When a (11-20) slab of AlGa4N2P3 (~7 Å thick, indexed on the ordered crystal's axes) is calculated with r2SCAN, the electron affinity χ is 4.16 eV. We ran LDA on the (11-20) surface of InGa3P3Sb in P3m1 (10.1 Å film) and found that its electron affinity χ is 4.15 eV. We ran rVV10 on a sheet of TeSe2 in C2 (2 layers) and found that its electron affinity χ is 4.25 eV. When a sheet of InSbSe in Cm (1 layer) is calculated with HSE06+D3 (remark: doubtful), the electron affinity χ is 3.59 eV. When the (100) surface of In3Al2Sb5 in I-4m2 (6.8 Å film) is calculated with HSE12s, the electron affinity χ is 4.54 eV. We ran PBEsol on the (010) surface of Sc3NO3 in P21/m (7.8 Å film) and found that its electron affinity χ is 3.10 eV. When the (0 1 0) face of titanium selenide Ti2Se3 in #11 (7.0 Å thick film) is calculated with r2SCAN+D3(BJ), the electron affinity χ is 4.82 eV. When the (11-20) face of In4CdSb4S in #160 (4.5 Å thick film) is calculated with LDA, the electron affinity χ is 3.91 eV. When the (0001) face of potassium calcium bromide KCaBr3 in #148 (14.3 Å thick film) is calculated with r2SCAN, the electron affinity χ is 2.77 eV. We ran HLE17 on the (1 1 0) face of sodium copper carbide NaCuC2 in #123 (15.8 Å thick film) and found that its electron affinity χ is 3.92 eV. When the (010) surface of InGa2AsSb2 in Cm (6.5 Å film) is calculated with GAM, the electron affinity χ is 4.26 eV. When a sheet of Cu2CrS4 in P-42m (2 layers) is calculated with rVV10, the electron affinity χ is 5.24 eV. We ran MGGAC on the (11-20) surface of BaZn2Sb2 in P-3m1 (9.1 Å film) and found that its electron affinity χ is 2.72 eV. When the (1 1 0) face of scandium niobium oxide ScNbO4 in #12 (3.7 Å thick film) is calculated with HSE06, the electron affinity χ is 2.42 eV. We ran HSE06 on the (0 1 0) face of Ga3In2As3Sb2 in #8 (8.5 Å thick film) and found that its electron affinity χ is 3.62 eV. We ran WC on the (0 0 1) face of powellite (MoCaO4) (11.3 Å thick film) and found that its electron affinity χ is 4.04 eV. When the (1 0 0) face of potassium silver vanadium oxide KAg2VO4 in #121 (11.6 Å thick film) is calculated with LDA, the electron affinity χ is 4.60 eV. When a sheet of Cu2ZrS3 is calculated with r2SCAN+D3(BJ), the electron affinity χ is 4.61 eV. When the (0 1 0) face of BiSc2SbO8 in #65 (6.9 Å thick film) is calculated with r2SCAN+D3(BJ)-ATM, the electron affinity χ is 6.23 eV. When the (0 1 0) face of Cu2GeS2Se in #44 (11.2 Å thick film) is calculated with r2SCAN+D3(BJ), the electron affinity χ is 4.53 eV. We ran LDA on the (11-20) surface of CsTlTe in P3m1 (7.5 Å film) and found that its electron affinity χ is 2.53 eV. When the (1 0 0) face of Pb5STe4 in #12 (12.9 Å thick film) is calculated with HSE06, the electron affinity χ is 3.82 eV. We ran LDA on the (1 1 0) face of In3As2Sb in #36 (8.6 Å thick film) and found that its electron affinity χ is 4.04 eV. When a two-dimensional crystal of ScBr2I in #12 (1L nanosheet) is calculated with LDA, the electron affinity χ is 4.26 eV. We ran HSE06+D3(BJ) on a sheet of ScSiSe3 in R-3 (4 layers) and found that its electron affinity χ is 4.63 eV. We ran PBEsol on the (0 1 0) face of Al5P4As in #8 (5.8 Å thick film) and found that its electron affinity χ is 5.24 eV. When the (1 1 0) face of TiSc4O4Se4 in #12 (10.1 Å thick film) is calculated with HSE06, the electron affinity χ is 4.71 eV. We ran PBEsol on the (0 1 0) face of In2PSb in #8 (6.6 Å thick film) and found that its electron affinity χ is 4.58 eV. We ran HSE06 on the (11-20) face of cesium tin antimonide CsSnSb in #186 (6.7 Å thick film) and found that its electron affinity χ is 2.05 eV. We ran vdW-DF-cx on the (0 0 1) face of RhAsTe in #198 (15.4 Å thick film) and found that its electron affinity χ is 4.69 eV. We ran HISS on the (100) surface of InGaPAs in Pmm2 (10.1 Å film) and found that its electron affinity χ is 4.00 eV. We ran HSE06 on the (0 1 0) face of Ga2SSe2 in #8 (7.5 Å thick film) and found that its electron affinity χ is 3.51 eV.